First-principles data

Crystal	Space group	System	Method	Calculated smallest direct gap [eV]
Pt1 S8 Sn1 Ti2	P3m1	-1.6% biaxial strain in the (0001) plane	MN15	2.784